Task: estimate the PET-OMat-S (machine-learned potential) result for cubic perovskite BaFeO3 (+2.4% (111) biaxial strain).
Answer: strain energy 11.43 meV per atom and direction-averaged in-plane stress σip (positive for tension) 5.538 GPa

Q: What does PET-OMat-S (machine-learned potential) give for Na2Ga2OSe3 (C2) (+0.5% uniaxial strain along [010])?
A: The strain energy is 0.066 meV per atom and the uniaxial stress (tension positive) is 0.184 GPa.

Task: estimate the MACE-MPA-0 (machine-learned potential) result for Fe3Si (Fm-3m) (-3.6% uniaxial strain along [110]).
Answer: strain energy 10.47 meV per atom and uniaxial stress (tension positive) -7.818 GPa

Q: What does rigid-ion Morse (force field) give for gahnite (ZnAl2O4) (-1% (001) biaxial strain)?
A: The strain energy is 1.372 meV per atom and the direction-averaged in-plane stress σip (positive for tension) is -2.396 GPa.